First-principles data

calcium tin sulfide CaSn2S3 (space group I4/mmm, #139), mobile electrons by HSE06 + SOC -> highest power factor over relaxation time (300 K) 13 ×10¹⁰ W/(m K² s), highest power factor over relaxation time (600 K) 24 ×10¹⁰ W/(m K² s), highest power factor over relaxation time (900 K) 37 ×10¹⁰ W/(m K² s)